DFT results

At the r2SCAN level, a (001) slab of orthorhombic MgHf₂In₃ [Cmmm, #65] (terminated by a half-occupied layer of MgIn₂, with Hf₂In beneath) shows a vacuum work function of 4.0 eV. At the r2SCAN with HSE06 band edges level, Be incorporated on the B sublattice in monoclinic Ga₇BN₈ [Cm, #8] (in the growth regime where the defect forms most readily) shows a formation energy with the Fermi level at midgap of -1.07 eV. According to r2SCAN+U, a random alloy of LaV₀.₇₅Cr₀.₂₅O₃ [Pnma, #62] has an atomic volume of 12 Å^3/atom. At the r2SCAN on a learned potential's paths level, Tiᵢ migration in tetragonal TiGeO₄ [I-4m2, #119] (ion charge: 4, path: the easiest) shows a diffusion barrier of 1.90 eV.